Computed values

BiInO<sub>2</sub> (space group No. 194) by r2SCAN+rVV10 → B<sub>0</sub> 130 GPa
CuTa<sub>2</sub>O<sub>6</sub> (space group No. 14) by DFT (r2SCAN) → heat of formation -2.55 eV/atom
NdYIn<sub>2</sub>O<sub>6</sub> (11-21) surface (space group No. 157) by r2SCAN+rVV10 (remark: may be polar) → surface energy σ 1.59 J/m²
ordered Sn<sub>0.5</sub>Ge<sub>0.5</sub>Se (space group No. 160), temperature: 300, bands: hse06, carriers: holes, doping: 19 by strained cells' levels (r2SCAN, without spin-orbit coupling) → hole deformation potential Ξ<sub>h</sub> 3.8 eV
Ga<sub>2</sub>AlAs<sub>3</sub> (100) surface (space group No. 36) by DFT (r2SCAN) → surface energy σ 0.62 J/m²
LiBe2BO4 (space group I-4) by hybrid DFT (HSE06) → calculated smallest direct band-gap energy E<sub>g</sub>,dir 8.52 eV
C40 TiSi<sub>2</sub> (10-11) surface (space group No. 180) by DFT (r2SCAN) → work function Φ 4.64 eV [experimental value: TiSi2 (Fddd): work function = 4 eV (approximate mid-value of reported values)]
Tl<sub>3</sub>InSe<sub>4</sub> (space group No. 121) by r2SCAN+rVV10 → volumetric mass density 7.72 g/cm³, energy above the lowest-energy combination of other phases 1 meV atom⁻¹, cohesive energy 3.08 eV/atom
MgBe<sub>5</sub>Pd<sub>2</sub>Te<sub>8</sub> (space group No. 115), temperature: 300 by Boltzmann equation in PET-MAD, on a structure that the potential relaxed and DFT didn't → off-diagonal fraction κ<sub>OD</sub>/κ<sub>L</sub> at 300 K (phonon Boltzmann transport, MLFF) 1.20 %, fractional four-phonon scattering rate Γ<sub>4</sub>/Γ<sub>tot</sub> of heat-carrying phonons at 300 K from the Boltzmann transport equation (BTE) using an ML interatomic potential 8.2 %, κ-weighted median phonon MFP (MLIP, BTE, 300 K) 48.3 nm, phonon thermal conductivity along a at 300 K from the BTE with MLIP force constants 13.58 W/(m K), MLIP-based phonon thermal conductivity in the b direction at 300 K from Boltzmann transport theory 13.58 W/(m K), lattice contribution to the c-axis thermal conductivity at 300 K from Boltzmann transport theory with a machine learning potential (MLP) 2.84 W/(m K)
MnFe (310) surface (space group No. 221) by DFT (r2SCAN) → surface energy σ 2.14 J/m²
PtTe2 (space group P-3m1) by the Boltzmann equation for a metal (r2SCAN, scaled by Ziman's formula, with PBEsol's spin-orbit correction) → ρ<sub>ph</sub>(77 K) from Ziman's formula (r2SCAN, with any SOC correction) 7.35 μΩ·cm
MgCdGeO<sub>4</sub> (space group No. 91) by hybrid DFT (HSE06) → average volume per atom 11.4 A^3/atom